compound & case & functional & remark & ¹¹⁵In NQCC (C_Q) [MHz] & EFG tensor asymmetry \\
\hline
amorphous form of InGaZnO4 & In atom (bonded to 5 O and 1 H; to 5 O without the defect; 2.02 Å from the defect) at interstitial H (charge -1; as H on metal; nearest metals In at 1.8 Å, In at 2.0 Å, Ga at 3.0 Å, Ga at 3.0 Å and In at 3.1 Å) & r²SCAN & such values missed their lab check, which had only other elements; a learned potential made the glass; usually not the lowest form at this charge; includes a lasting rearrangement of the glass & -194 & 0.88 \\